Relaxed structures from a DFT study of the etch step (*N)2(*NH)Si(CH3) + HF(g) + H2O(g) → (*N)2SiF(CH3)···*NH2 + H2O(g) (HF adding across the Si-N back bond (to *NH), with H2O as the proton's relay) on β-Si3N4(0001) with 6.0 NH2 and 6.0 NH per nm²

They can include metastable forms, forms that only their symmetry keeps from distorting, and reference structures, such as a clean host or a free molecule. Many lattices were held, and may come from another functional. Learned potentials proposed many of the starting structures, and made any amorphous part.

A slab (1 C, 1 F, 49 H, 68 N, 1 O and 45 Si atoms), relaxed in r2SCAN+rVV10 with the first 60 atoms held:
165
Lattice="13.1581 0 0 -6.5791 11.3953 0 0 0 25" pbc="T T F"
H 10.907 0.976 6
H 6.859 1.361 6
H 1.971 1.461 6
H 4.328 4.775 6
H 0.28 5.159 6
H 8.55 5.26 6
H -2.251 8.573 6
H 6.859 8.958 6
H 1.971 9.058 6
H 4.546 1.866 6.36
H -0.657 2.727 6.36
H 9.269 3.005 6.359
H -2.033 5.664 6.36
H 5.922 6.525 6.36
H 2.689 6.803 6.359
H 4.546 9.463 6.36
H -0.657 10.323 6.36
H -3.89 10.602 6.359
N 8.772 0 7.197
Si 10.487 0.212 7.197
Si 7.731 1.379 7.197
Si 1.52 2.207 7.197
N -0.203 2.392 7.197
N 4.609 2.426 7.197
N 8.752 2.779 7.197
N 2.193 3.798 7.197
Si 3.908 4.011 7.197
Si 1.152 5.177 7.197
Si 8.099 6.006 7.197
N -1.97 6.225 7.197
N 6.376 6.191 7.197
N 2.173 6.577 7.197
N -4.386 7.597 7.197
Si -2.672 7.809 7.197
Si 7.731 8.975 7.197
Si 1.52 9.804 7.197
N -0.203 9.989 7.197
N 4.609 10.023 7.197
N -4.406 10.375 7.197
N 4.386 0 8.649
N 10.985 1.02 8.649
N 1.97 1.372 8.649
N 6.783 1.406 8.649
Si 5.059 1.591 8.649
Si -1.152 2.42 8.649
Si 9.251 3.586 8.649
N -2.193 3.799 8.649
N 4.406 4.818 8.649
N 0.203 5.205 8.649
N 8.549 5.171 8.649
Si -1.52 5.389 8.649
Si 5.427 6.218 8.649
Si 2.672 7.384 8.649
N 4.386 7.597 8.649
N -2.173 8.617 8.649
N 1.97 8.969 8.649
N 6.782 9.003 8.649
Si 5.059 9.188 8.649
Si -1.152 10.017 8.649
Si -3.908 11.183 8.649
Si 10.495 0.199 10.102
Si 7.74 1.386 10.099
Si 1.507 2.205 10.107
N -0.22 2.391 10.098
N 4.616 2.415 10.095
N 8.76 2.79 10.093
N 2.192 3.797 10.129
Si 3.912 4.001 10.101
Si 1.16 5.187 10.098
Si 8.085 6.008 10.099
N -1.963 6.212 10.093
N 6.36 6.187 10.095
N 2.18 6.589 10.093
N -4.386 7.597 10.128
Si -2.666 7.799 10.103
Si 7.738 8.987 10.103
Si 1.506 9.804 10.101
N -0.218 9.99 10.093
N 4.621 10.01 10.096
N -4.399 10.39 10.094
N 2.195 11.393 10.128
Si 5.077 1.583 11.548
N 4.387 0.001 11.65
N 10.986 1.003 11.556
N 1.953 1.374 11.562
N 6.795 1.412 11.55
Si -1.166 2.407 11.558
Si 9.243 3.599 11.553
N 4.405 4.803 11.555
N 0.213 5.211 11.551
N 8.533 5.172 11.551
Si -1.507 5.386 11.551
Si 5.415 6.207 11.556
Si 2.67 7.402 11.552
N 4.387 7.599 11.647
N -2.168 8.602 11.554
N 1.952 8.972 11.554
N 6.798 9.01 11.557
Si 5.081 9.186 11.559
Si -1.164 10.005 11.554
Si -3.913 11.193 11.559
N 10.963 3.798 11.656
N -0.162 2.423 12.941
N 4.577 2.465 12.926
N 8.74 2.728 12.933
N 6.418 6.214 12.939
N -2.004 6.263 12.927
N 2.178 6.519 12.931
N -0.155 10.018 12.933
N 4.571 10.055 12.939
N -4.398 10.31 12.93
Si 10.477 0.228 13.023
Si 7.722 1.359 13.012
Si 1.533 2.185 13.043
Si 3.892 4.028 13.019
Si 1.155 5.153 12.998
Si 8.114 6.008 13.007
Si -2.678 7.837 13.028
Si 7.729 8.954 13.023
Si 1.539 9.804 13.018
N 8.77 -0.001 13.178
N 2.191 3.79 13.17
N 8.777 7.585 13.172
H 9.491 2.682 13.624
H -2.366 5.643 13.644
H 2.937 6.47 13.612
H 6.095 6.913 13.612
H 4.168 9.422 13.631
H -0.512 10.672 13.629
H 4.387 1.842 13.701
H -0.538 3.042 13.653
H -3.684 10.299 13.658
N 10.894 1.138 14.427
N 6.731 1.311 14.434
N 4.326 4.916 14.432
N 8.605 5.138 14.441
N -2.235 8.712 14.441
N 6.73 8.865 14.428
N 2.101 8.975 14.423
N 0.174 5.188 14.455
H -0.317 6.076 14.537
H -1.252 8.925 14.541
H 11.865 1.328 14.623
H 6.182 2.134 14.643
H 8.116 4.256 14.556
H 5.294 5.172 14.564
H 1.803 8.018 14.556
H 6.075 9.619 14.582
C 1.886 1.314 14.659
H 1.248 0.437 14.779
H 2.915 0.983 14.824
H 10.202 4.481 15.174
H 10.392 0.893 15.27
H 7.225 1 15.261
H -1.382 4.526 15.279
H 3.892 4.609 15.292
H 0.777 5.076 15.267
H 8.49 5.718 15.27
H -2.589 8.279 15.291
H 7.236 8.643 15.278
H 2.042 9.504 15.283
H 1.647 2.036 15.45
O -2.206 4.465 15.816
H -2.557 5.806 16.404
F -2.921 6.68 16.674

A slab (1 C, 1 F, 49 H, 68 N, 1 O and 45 Si atoms), relaxed in r2SCAN+rVV10 with the first 60 atoms held:
165
Lattice="13.1581 0 0 -6.5791 11.3953 0 0 0 25" pbc="T T F"
H 10.907 0.976 6
H 6.859 1.361 6
H 1.971 1.461 6
H 4.328 4.775 6
H 0.28 5.159 6
H 8.55 5.26 6
H -2.251 8.573 6
H 6.859 8.958 6
H 1.971 9.058 6
H 4.546 1.866 6.36
H -0.657 2.727 6.36
H 9.269 3.005 6.359
H -2.033 5.664 6.36
H 5.922 6.525 6.36
H 2.689 6.803 6.359
H 4.546 9.463 6.36
H -0.657 10.323 6.36
H -3.89 10.602 6.359
N 8.772 0 7.197
Si 10.487 0.212 7.197
Si 7.731 1.379 7.197
Si 1.52 2.207 7.197
N -0.203 2.392 7.197
N 4.609 2.426 7.197
N 8.752 2.779 7.197
N 2.193 3.798 7.197
Si 3.908 4.011 7.197
Si 1.152 5.177 7.197
Si 8.099 6.006 7.197
N -1.97 6.225 7.197
N 6.376 6.191 7.197
N 2.173 6.577 7.197
N -4.386 7.597 7.197
Si -2.672 7.809 7.197
Si 7.731 8.975 7.197
Si 1.52 9.804 7.197
N -0.203 9.989 7.197
N 4.609 10.023 7.197
N -4.406 10.375 7.197
N 4.386 0 8.649
N 10.985 1.02 8.649
N 1.97 1.372 8.649
N 6.783 1.406 8.649
Si 5.059 1.591 8.649
Si -1.152 2.42 8.649
Si 9.251 3.586 8.649
N -2.193 3.799 8.649
N 4.406 4.818 8.649
N 0.203 5.205 8.649
N 8.549 5.171 8.649
Si -1.52 5.389 8.649
Si 5.427 6.218 8.649
Si 2.672 7.384 8.649
N 4.386 7.597 8.649
N -2.173 8.617 8.649
N 1.97 8.969 8.649
N 6.782 9.003 8.649
Si 5.059 9.188 8.649
Si -1.152 10.017 8.649
Si -3.908 11.183 8.649
N 8.776 0.003 10.13
Si 10.494 0.197 10.103
Si 7.739 1.392 10.104
Si 1.514 2.206 10.105
N -0.217 2.395 10.104
N 4.616 2.41 10.098
N 8.764 2.793 10.1
N 2.193 3.793 10.115
Si 3.911 3.997 10.098
Si 1.158 5.183 10.104
Si 8.083 6.006 10.105
N -1.96 6.215 10.092
N 6.359 6.183 10.092
N 2.171 6.589 10.087
N 8.771 7.596 10.129
Si -2.666 7.798 10.102
Si 7.738 8.986 10.101
Si 1.504 9.807 10.1
N -0.221 9.994 10.095
N 4.619 10.011 10.092
N -4.4 10.39 10.092
Si -1.2 2.421 11.521
N 4.397 4.796 11.549
Si 5.402 6.197 11.546
Si 2.662 7.403 11.541
N 1.947 8.976 11.55
Si 5.074 9.163 11.541
N 4.386 0.004 11.649
N 11.009 0.987 11.575
N 1.929 1.367 11.567
N 6.806 1.424 11.565
Si 5.084 1.587 11.556
Si 9.241 3.61 11.563
N -2.194 3.809 11.623
N 0.219 5.191 11.559
N 8.523 5.178 11.568
Si -1.495 5.397 11.553
N 4.379 7.587 11.614
N -2.172 8.597 11.556
N 6.791 9.017 11.551
Si -1.169 10.002 11.557
Si -3.913 11.191 11.556
N 4.558 2.467 12.926
N 8.784 2.728 12.948
N 6.396 6.221 12.926
N -2.03 6.251 12.925
N 2.172 6.54 12.916
N -0.164 10.014 12.938
N 4.535 9.988 12.93
N -4.402 10.308 12.922
Si 10.478 0.166 13.025
Si 7.747 1.375 13.028
N -0.214 2.418 13.025
Si 3.871 4.034 13.017
Si 8.087 6.018 13.023
Si -2.693 7.821 13.023
Si 7.718 8.959 13.017
Si 1.527 9.799 13.019
Si 1.588 2.185 13.061
N 2.166 3.794 13.123
Si 1.144 5.191 13.051
N 8.762 7.596 13.174
N 2.192 11.39 13.165
H -0.445 3.263 13.577
H 2.889 6.545 13.64
H 6.05 6.887 13.618
H 4.071 9.345 13.575
H -0.519 10.662 13.64
H -0.702 1.676 13.653
H 4.424 1.862 13.726
H 9.432 2.895 13.727
H -2.323 5.606 13.658
H -3.691 10.31 13.651
N 11.227 0.868 14.407
N 6.756 1.333 14.448
N 4.283 4.906 14.435
N -2.252 8.717 14.43
N 6.714 8.876 14.418
N 2.09 8.976 14.426
N 0.257 5.208 14.479
N 8.536 5.22 14.496
H 5.99 9.574 14.506
H 6.215 2.164 14.649
H 8.137 4.299 14.636
H 5.244 5.134 14.635
H -0.471 5.891 14.61
H 1.747 8.042 14.61
H -1.268 8.881 14.593
H 1.256 0.407 14.738
C 1.874 1.303 14.662
H 2.907 1.002 14.854
H 10.833 1.684 14.881
H 11.604 0.222 15.088
O 10.679 3.438 15.101
H 0.202 4.428 15.162
H 7.27 1.054 15.275
H 10.22 4.253 15.333
H 3.74 4.705 15.264
H 8.328 5.805 15.299
H -2.718 8.423 15.279
H 7.21 8.745 15.29
H 2.099 9.536 15.269
H 1.541 2.008 15.435
H -1.536 3.358 15.582
F -0.279 3.089 15.977

A slab (1 C, 1 F, 49 H, 68 N, 1 O and 45 Si atoms), relaxed in r2SCAN+rVV10 with the first 60 atoms held:
165
Lattice="13.1581 0 0 -6.5791 11.3953 0 0 0 25" pbc="T T F"
H 10.907 0.976 6
H 6.859 1.361 6
H 1.971 1.461 6
H 4.328 4.775 6
H 0.28 5.159 6
H 8.55 5.26 6
H -2.251 8.573 6
H 6.859 8.958 6
H 1.971 9.058 6
H 4.546 1.866 6.36
H -0.657 2.727 6.36
H 9.269 3.005 6.359
H -2.033 5.664 6.36
H 5.922 6.525 6.36
H 2.689 6.803 6.359
H 4.546 9.463 6.36
H -0.657 10.323 6.36
H -3.89 10.602 6.359
N 8.772 0 7.197
Si 10.487 0.212 7.197
Si 7.731 1.379 7.197
Si 1.52 2.207 7.197
N -0.203 2.392 7.197
N 4.609 2.426 7.197
N 8.752 2.779 7.197
N 2.193 3.798 7.197
Si 3.908 4.011 7.197
Si 1.152 5.177 7.197
Si 8.099 6.006 7.197
N -1.97 6.225 7.197
N 6.376 6.191 7.197
N 2.173 6.577 7.197
N -4.386 7.597 7.197
Si -2.672 7.809 7.197
Si 7.731 8.975 7.197
Si 1.52 9.804 7.197
N -0.203 9.989 7.197
N 4.609 10.023 7.197
N -4.406 10.375 7.197
N 4.386 0 8.649
N 10.985 1.02 8.649
N 1.97 1.372 8.649
N 6.783 1.406 8.649
Si 5.059 1.591 8.649
Si -1.152 2.42 8.649
Si 9.251 3.586 8.649
N -2.193 3.799 8.649
N 4.406 4.818 8.649
N 0.203 5.205 8.649
N 8.549 5.171 8.649
Si -1.52 5.389 8.649
Si 5.427 6.218 8.649
Si 2.672 7.384 8.649
N 4.386 7.597 8.649
N -2.173 8.617 8.649
N 1.97 8.969 8.649
N 6.782 9.003 8.649
Si 5.059 9.188 8.649
Si -1.152 10.017 8.649
Si -3.908 11.183 8.649
N 8.776 0.003 10.128
Si 10.494 0.197 10.101
Si 7.739 1.391 10.104
Si 1.514 2.207 10.105
N -0.217 2.398 10.104
N 4.616 2.412 10.097
N 8.765 2.793 10.103
N 2.193 3.794 10.114
Si 3.91 3.999 10.098
Si 1.158 5.183 10.104
Si 8.083 6.006 10.103
N -1.961 6.214 10.092
N 6.359 6.182 10.094
N 2.173 6.588 10.088
N 8.77 7.596 10.129
Si -2.667 7.799 10.101
Si 7.738 8.986 10.101
Si 1.505 9.807 10.1
N -0.22 9.995 10.094
N 4.618 10.01 10.092
N -4.4 10.389 10.092
Si -1.197 2.422 11.524
Si 2.663 7.401 11.543
N 1.949 8.975 11.549
Si 5.073 9.164 11.544
N 4.385 0.006 11.648
N 11.005 0.992 11.569
N 1.932 1.368 11.565
N 6.802 1.419 11.562
Si 5.081 1.589 11.556
Si 9.24 3.609 11.567
N -2.194 3.811 11.646
N 4.394 4.798 11.551
N 0.217 5.192 11.557
N 8.527 5.179 11.563
Si -1.494 5.401 11.554
Si 5.405 6.195 11.551
N 4.381 7.586 11.622
N -2.176 8.606 11.55
N 6.791 9.015 11.551
Si -1.168 10.007 11.554
Si -3.913 11.191 11.555
N 4.558 2.471 12.925
N 8.769 2.724 12.948
N 6.402 6.21 12.934
N -2.027 6.268 12.918
N 2.167 6.539 12.919
N -0.165 10.011 12.936
N 4.539 9.997 12.931
N -4.406 10.312 12.921
Si 10.473 0.173 13.019
Si 7.736 1.366 13.027
N -0.209 2.404 13.022
Si 3.865 4.035 13.018
Si 8.096 6.02 13.018
Si -2.694 7.836 13.018
Si 7.715 8.962 13.018
Si 1.527 9.795 13.018
Si 1.59 2.181 13.061
N 2.16 3.794 13.122
Si 1.138 5.191 13.053
N 8.762 7.601 13.173
N 2.188 11.387 13.158
H -0.422 3.229 13.609
H 2.885 6.543 13.642
H 6.057 6.877 13.625
H 4.08 9.355 13.581
H -0.52 10.656 13.641
H -0.713 1.66 13.65
H 4.438 1.869 13.731
H -2.327 5.64 13.659
H -3.702 10.322 13.657
H 9.363 2.889 13.764
N 11.208 0.913 14.385
N 6.752 1.325 14.45
N 4.271 4.907 14.437
N -2.251 8.721 14.43
N 6.713 8.877 14.419
N 2.09 8.978 14.427
N 0.244 5.221 14.478
N 8.591 5.212 14.471
H 5.997 9.583 14.52
H 5.231 5.132 14.649
H -0.443 5.946 14.614
H 1.751 8.044 14.615
H -1.267 8.887 14.591
H 1.259 0.412 14.746
C 1.882 1.304 14.664
H 6.228 2.165 14.66
H 8.142 4.324 14.665
H 10.794 1.738 14.838
H 2.915 1 14.852
H 11.573 0.296 15.098
H 0.122 4.418 15.132
H 7.271 1.039 15.272
H 10.123 4.149 15.314
H 3.716 4.715 15.26
H 8.496 5.815 15.281
H -2.712 8.422 15.28
H 7.208 8.726 15.288
H 2.103 9.542 15.268
H 1.554 2.013 15.434
O 10.371 3.268 15.624
F -0.355 3.055 15.818
H -1.764 3.263 15.79

A slab (1 C, 1 F, 49 H, 68 N, 1 O and 45 Si atoms), relaxed in r2SCAN+rVV10 with the first 60 atoms held:
165
Lattice="13.1581 0 0 -6.5791 11.3953 0 0 0 25" pbc="T T F"
H 10.907 0.976 6
H 6.859 1.361 6
H 1.971 1.461 6
H 4.328 4.775 6
H 0.28 5.159 6
H 8.55 5.26 6
H -2.251 8.573 6
H 6.859 8.958 6
H 1.971 9.058 6
H 4.546 1.866 6.36
H -0.657 2.727 6.36
H 9.269 3.005 6.359
H -2.033 5.664 6.36
H 5.922 6.525 6.36
H 2.689 6.803 6.359
H 4.546 9.463 6.36
H -0.657 10.323 6.36
H -3.89 10.602 6.359
N 8.772 0 7.197
Si 10.487 0.212 7.197
Si 7.731 1.379 7.197
Si 1.52 2.207 7.197
N -0.203 2.392 7.197
N 4.609 2.426 7.197
N 8.752 2.779 7.197
N 2.193 3.798 7.197
Si 3.908 4.011 7.197
Si 1.152 5.177 7.197
Si 8.099 6.006 7.197
N -1.97 6.225 7.197
N 6.376 6.191 7.197
N 2.173 6.577 7.197
N -4.386 7.597 7.197
Si -2.672 7.809 7.197
Si 7.731 8.975 7.197
Si 1.52 9.804 7.197
N -0.203 9.989 7.197
N 4.609 10.023 7.197
N -4.406 10.375 7.197
N 4.386 0 8.649
N 10.985 1.02 8.649
N 1.97 1.372 8.649
N 6.783 1.406 8.649
Si 5.059 1.591 8.649
Si -1.152 2.42 8.649
Si 9.251 3.586 8.649
N -2.193 3.799 8.649
N 4.406 4.818 8.649
N 0.203 5.205 8.649
N 8.549 5.171 8.649
Si -1.52 5.389 8.649
Si 5.427 6.218 8.649
Si 2.672 7.384 8.649
N 4.386 7.597 8.649
N -2.173 8.617 8.649
N 1.97 8.969 8.649
N 6.782 9.003 8.649
Si 5.059 9.188 8.649
Si -1.152 10.017 8.649
Si -3.908 11.183 8.649
Si 10.489 0.191 10.095
Si 7.741 1.379 10.096
N -0.211 2.388 10.09
N 4.625 2.42 10.093
N 8.767 2.783 10.095
N 2.195 3.787 10.115
Si 3.907 4 10.093
Si 1.165 5.169 10.093
Si 8.087 6.011 10.098
N -1.961 6.212 10.094
N 6.364 6.191 10.089
N 2.168 6.587 10.09
N -4.386 7.6 10.132
Si -2.666 7.802 10.102
Si 7.74 8.997 10.101
Si 1.497 9.801 10.1
N -0.225 9.993 10.098
N 4.616 10.008 10.093
N -4.406 10.404 10.1
N 2.195 11.387 10.121
Si 1.528 2.185 10.161
N 6.808 1.395 11.548
Si -1.184 2.395 11.496
Si 9.249 3.597 11.55
N 4.384 4.832 11.527
N 0.219 5.169 11.549
Si -1.494 5.386 11.546
Si 5.406 6.21 11.538
Si 2.653 7.394 11.549
N 6.778 8.988 11.543
Si 5.066 9.169 11.548
N 10.988 0.987 11.564
N 1.933 1.398 11.65
Si 5.087 1.6 11.551
N -2.185 3.793 11.645
N 8.538 5.169 11.552
N 4.371 7.593 11.636
N -2.175 8.604 11.553
N 1.939 8.967 11.552
Si -1.181 10.018 11.557
Si -3.94 11.231 11.577
N 4.378 0.019 11.663
N 4.699 2.552 12.913
N 8.759 2.718 12.933
N 6.407 6.205 12.922
N -2.002 6.267 12.914
N 2.149 6.537 12.94
N -0.174 10.008 12.942
N 4.545 10.012 12.941
N -4.424 10.266 12.9
Si 10.462 0.182 13.019
Si 7.727 1.356 13.013
N -0.199 2.35 12.966
Si 3.904 4.056 12.996
Si 1.165 5.146 13.004
Si 8.098 6 13.002
Si -2.691 7.829 13.014
Si 7.706 8.928 13.004
Si 1.518 9.794 13.013
N 2.213 3.798 13.136
N 8.767 7.57 13.182
N 2.18 11.382 13.15
Si 1.628 2.178 13.369
H -0.439 3.191 13.508
H -0.68 1.631 13.586
H 2.914 6.483 13.617
H 6.071 6.878 13.613
H 4.086 9.368 13.589
H -3.732 10.262 13.643
H -0.523 10.669 13.635
H 4.547 1.96 13.717
H 9.395 2.862 13.713
H -2.253 5.649 13.677
H 3.543 0.52 14.084
N 11.158 0.916 14.417
N 4.295 4.959 14.418
N 0.13 5.085 14.404
N -2.252 8.704 14.433
N 6.705 8.837 14.413
N 2.096 8.984 14.424
C 2.719 1.097 14.5
N 6.768 1.3 14.452
N 8.544 5.149 14.47
H 6.016 9.569 14.516
H 8.019 4.288 14.594
H 5.261 5.169 14.619
H 1.801 8.031 14.586
H -1.276 8.918 14.583
H 6.238 2.12 14.712
H -0.29 5.966 14.672
H 10.867 1.8 14.836
F 0.907 2.558 14.981
H -1.512 4.084 15.019
H 10.095 4.322 15.024
H 11.483 0.282 15.134
H 2.073 0.421 15.064
H 3.115 1.808 15.236
H 0.578 4.61 15.182
H 3.783 4.681 15.245
H 7.259 0.926 15.254
O 10.797 3.683 15.289
H 8.37 5.75 15.271
H -2.715 8.424 15.286
H 7.223 8.705 15.273
H 2.083 9.534 15.273

A slab (1 C, 1 F, 49 H, 68 N, 1 O and 45 Si atoms), relaxed in r2SCAN+rVV10 with the first 60 atoms held:
165
Lattice="13.1581 0 0 -6.5791 11.3953 0 0 0 25" pbc="T T F"
H 10.907 0.976 6
H 6.859 1.361 6
H 1.971 1.461 6
H 4.328 4.775 6
H 0.28 5.159 6
H 8.55 5.26 6
H -2.251 8.573 6
H 6.859 8.958 6
H 1.971 9.058 6
H 4.546 1.866 6.36
H -0.657 2.727 6.36
H 9.269 3.005 6.359
H -2.033 5.664 6.36
H 5.922 6.525 6.36
H 2.689 6.803 6.359
H 4.546 9.463 6.36
H -0.657 10.323 6.36
H -3.89 10.602 6.359
N 8.772 0 7.197
Si 10.487 0.212 7.197
Si 7.731 1.379 7.197
Si 1.52 2.207 7.197
N -0.203 2.392 7.197
N 4.609 2.426 7.197
N 8.752 2.779 7.197
N 2.193 3.798 7.197
Si 3.908 4.011 7.197
Si 1.152 5.177 7.197
Si 8.099 6.006 7.197
N -1.97 6.225 7.197
N 6.376 6.191 7.197
N 2.173 6.577 7.197
N -4.386 7.597 7.197
Si -2.672 7.809 7.197
Si 7.731 8.975 7.197
Si 1.52 9.804 7.197
N -0.203 9.989 7.197
N 4.609 10.023 7.197
N -4.406 10.375 7.197
N 4.386 0 8.649
N 10.985 1.02 8.649
N 1.97 1.372 8.649
N 6.783 1.406 8.649
Si 5.059 1.591 8.649
Si -1.152 2.42 8.649
Si 9.251 3.586 8.649
N -2.193 3.799 8.649
N 4.406 4.818 8.649
N 0.203 5.205 8.649
N 8.549 5.171 8.649
Si -1.52 5.389 8.649
Si 5.427 6.218 8.649
Si 2.672 7.384 8.649
N 4.386 7.597 8.649
N -2.173 8.617 8.649
N 1.97 8.969 8.649
N 6.782 9.003 8.649
Si 5.059 9.188 8.649
Si -1.152 10.017 8.649
Si -3.908 11.183 8.649
Si 10.494 0.199 10.102
Si 7.74 1.387 10.099
Si 1.507 2.206 10.108
N -0.22 2.391 10.098
N 4.617 2.414 10.095
N 8.758 2.792 10.093
N 2.193 3.798 10.128
Si 3.912 4 10.101
Si 1.16 5.187 10.098
Si 8.085 6.007 10.1
N -1.963 6.212 10.093
N 6.36 6.186 10.095
N 2.181 6.589 10.092
N -4.386 7.596 10.132
Si -2.665 7.798 10.102
Si 7.739 8.987 10.102
Si 1.505 9.804 10.101
N -0.219 9.989 10.094
N 4.62 10.01 10.094
N -4.398 10.39 10.094
N 2.193 11.393 10.126
Si 5.077 1.585 11.549
N 4.387 0.001 11.65
N 10.982 1.003 11.555
N 1.953 1.378 11.564
N 6.795 1.413 11.551
Si -1.168 2.406 11.558
Si 9.244 3.598 11.554
N 4.408 4.8 11.557
N 0.213 5.214 11.551
N 8.532 5.173 11.556
Si -1.506 5.385 11.552
Si 5.415 6.204 11.557
Si 2.671 7.401 11.55
N 4.389 7.597 11.644
N -2.169 8.601 11.554
N 1.951 8.971 11.553
N 6.798 9.01 11.555
Si 5.079 9.184 11.555
Si -1.163 10.005 11.555
Si -3.914 11.198 11.557
N 10.961 3.8 11.652
N -0.166 2.42 12.936
N 4.575 2.464 12.928
N 8.747 2.726 12.938
N 6.42 6.219 12.942
N -2.007 6.264 12.928
N 2.181 6.517 12.926
N -0.157 10.01 12.937
N 4.567 10.05 12.933
N -4.4 10.313 12.926
Si 10.478 0.224 13.024
Si 7.724 1.358 13.012
Si 3.889 4.026 13.021
Si 1.156 5.153 12.998
Si 8.115 6.011 13.01
Si -2.682 7.834 13.021
Si 7.724 8.962 13.022
Si 1.539 9.802 13.017
Si 1.525 2.185 13.051
N 2.189 3.789 13.169
N 8.773 7.592 13.188
N 2.189 11.392 13.171
H 9.514 2.659 13.611
H -2.368 5.643 13.644
H 2.936 6.473 13.611
H 6.091 6.918 13.611
H 4.164 9.418 13.625
H -0.505 10.675 13.627
H 4.362 1.837 13.694
H -0.578 2.955 13.694
H -3.693 10.323 13.659
N 10.885 1.12 14.43
N 6.729 1.304 14.431
N 4.326 4.916 14.431
N 8.616 5.136 14.444
N -2.237 8.719 14.434
N 6.723 8.886 14.427
N 2.107 8.973 14.418
H 8.195 4.211 14.489
N 0.187 5.212 14.458
H 6.168 2.121 14.632
H 5.297 5.163 14.561
H -0.254 6.122 14.572
H 1.817 8.017 14.564
H -1.257 8.925 14.57
H 6.066 9.644 14.561
C 1.858 1.322 14.671
H 11.843 1.293 14.696
H 1.247 0.423 14.77
H 2.895 1.035 14.875
H -1.324 4.562 15.182
H 10.348 0.912 15.261
H 7.225 1.005 15.262
H 10.253 4.483 15.264
H 3.891 4.611 15.292
H 0.774 5.032 15.269
H 8.368 5.663 15.278
H -2.67 8.395 15.289
H 7.234 8.704 15.282
H 2.105 9.506 15.277
H 1.551 2.026 15.455
O -2.082 4.323 15.773
H -1.574 3.038 16.427
F -1.089 2.286 16.807

A slab (1 C, 1 F, 49 H, 68 N, 1 O and 45 Si atoms), relaxed in r2SCAN+rVV10 with the first 60 atoms held:
165
Lattice="13.1581 0 0 -6.5791 11.3953 0 0 0 25" pbc="T T F"
H 10.907 0.976 6
H 6.859 1.361 6
H 1.971 1.461 6
H 4.328 4.775 6
H 0.28 5.159 6
H 8.55 5.26 6
H -2.251 8.573 6
H 6.859 8.958 6
H 1.971 9.058 6
H 4.546 1.866 6.36
H -0.657 2.727 6.36
H 9.269 3.005 6.359
H -2.033 5.664 6.36
H 5.922 6.525 6.36
H 2.689 6.803 6.359
H 4.546 9.463 6.36
H -0.657 10.323 6.36
H -3.89 10.602 6.359
N 8.772 0 7.197
Si 10.487 0.212 7.197
Si 7.731 1.379 7.197
Si 1.52 2.207 7.197
N -0.203 2.392 7.197
N 4.609 2.426 7.197
N 8.752 2.779 7.197
N 2.193 3.798 7.197
Si 3.908 4.011 7.197
Si 1.152 5.177 7.197
Si 8.099 6.006 7.197
N -1.97 6.225 7.197
N 6.376 6.191 7.197
N 2.173 6.577 7.197
N -4.386 7.597 7.197
Si -2.672 7.809 7.197
Si 7.731 8.975 7.197
Si 1.52 9.804 7.197
N -0.203 9.989 7.197
N 4.609 10.023 7.197
N -4.406 10.375 7.197
N 4.386 0 8.649
N 10.985 1.02 8.649
N 1.97 1.372 8.649
N 6.783 1.406 8.649
Si 5.059 1.591 8.649
Si -1.152 2.42 8.649
Si 9.251 3.586 8.649
N -2.193 3.799 8.649
N 4.406 4.818 8.649
N 0.203 5.205 8.649
N 8.549 5.171 8.649
Si -1.52 5.389 8.649
Si 5.427 6.218 8.649
Si 2.672 7.384 8.649
N 4.386 7.597 8.649
N -2.173 8.617 8.649
N 1.97 8.969 8.649
N 6.782 9.003 8.649
Si 5.059 9.188 8.649
Si -1.152 10.017 8.649
Si -3.908 11.183 8.649
Si 10.494 0.199 10.1
Si 7.74 1.387 10.1
Si 1.509 2.207 10.106
N -0.219 2.39 10.096
N 4.618 2.414 10.095
N 8.76 2.791 10.095
N 2.192 3.799 10.127
Si 3.912 4 10.101
Si 1.159 5.187 10.099
Si 8.084 6.007 10.102
N -1.963 6.21 10.094
N 6.359 6.188 10.094
N 2.178 6.591 10.094
N -4.385 7.597 10.129
Si -2.665 7.797 10.102
Si 7.739 8.986 10.101
Si 1.506 9.803 10.102
N -0.218 9.988 10.094
N 4.619 10.011 10.095
N -4.397 10.388 10.092
N 2.195 11.393 10.13
Si 5.078 1.583 11.549
N 10.985 1.006 11.556
N 1.961 1.376 11.557
N 6.797 1.408 11.553
Si -1.162 2.409 11.555
Si 9.242 3.606 11.553
N 4.405 4.802 11.555
N 0.212 5.214 11.554
N 8.53 5.177 11.555
Si -1.508 5.388 11.557
Si 5.416 6.204 11.556
Si 2.669 7.399 11.554
N 4.386 7.596 11.645
N -2.164 8.597 11.555
N 1.952 8.972 11.557
N 6.796 9.011 11.553
Si 5.079 9.181 11.554
Si -1.162 10.002 11.556
Si -3.911 11.195 11.554
N -2.19 11.394 11.649
N 10.963 3.798 11.658
N -0.154 2.41 12.933
N 4.58 2.465 12.926
N 8.74 2.725 12.929
N 6.418 6.212 12.938
N -2.01 6.254 12.942
N 2.177 6.518 12.935
N -0.155 10.014 12.938
N 4.562 10.048 12.933
N -4.404 10.315 12.923
Si 10.473 0.221 13.01
Si 7.72 1.359 13.016
Si 1.543 2.182 13.044
Si 3.894 4.028 13.02
Si 1.154 5.15 13.001
Si 8.113 6.007 13.023
Si -2.684 7.828 13.021
Si 7.724 8.959 13.019
Si 1.539 9.802 13.021
N 8.771 0 13.185
N 2.193 3.791 13.164
N -4.386 7.594 13.177
H 9.463 2.735 13.643
H -2.44 5.625 13.622
H 2.941 6.463 13.612
H 6.083 6.893 13.621
H 4.153 9.414 13.621
H -0.511 10.67 13.632
H 4.386 1.845 13.702
H -0.515 3.029 13.65
H -3.698 10.324 13.656
N 6.732 1.311 14.439
N 4.329 4.915 14.433
N 0.162 5.165 14.449
N 8.678 5.182 14.42
N -2.239 8.722 14.429
N 6.722 8.88 14.422
N 2.105 8.973 14.423
N 10.959 1.081 14.452
H -0.41 6.005 14.503
H 11.966 1.099 14.594
H 6.189 2.14 14.644
H 8.379 4.238 14.613
H 5.304 5.144 14.573
H 1.817 8.013 14.554
H -1.259 8.915 14.581
H 6.067 9.636 14.57
C 1.897 1.319 14.66
H 1.268 0.436 14.785
H 2.929 1 14.829
H 11.038 2.872 15.15
H -1.173 4.128 15.214
H 10.538 0.67 15.281
H 7.232 1.01 15.266
H 3.888 4.603 15.289
H 0.755 5.107 15.273
H 8.783 5.722 15.266
H -2.698 8.432 15.283
H 7.221 8.665 15.277
H 2.064 9.498 15.287
H 1.635 2.028 15.456
O -1.8 3.582 15.749
H -0.955 2.657 16.632
F -0.437 1.962 17.076
